Simulation summary

| compound | space group | method | remark | energy of mixing from NiAsO4 and NiPO4 in the I41md structure [meV/atom] |
|---|---|---|---|---|
| Ni2AsPO8 | Imm2 | HSE | doubtful: it includes the strain energy of another functional's geometry | 6.543 |